Calculated properties

PET-MAD-S 1.6 (machine-learned potential) predicts that a neutral monovacancy (V_Al) (site 2 of 2) in dhcp Al (48-atom cell, from the pure elements) has a defect formation energy of 0.73 eV. DFT-PBEsol predicts that the (110) surface of IrCo2Ga3 in P4/mmm (6.2 Å film) has a magnetic moment of 0.11 Bohr magnetons per atom.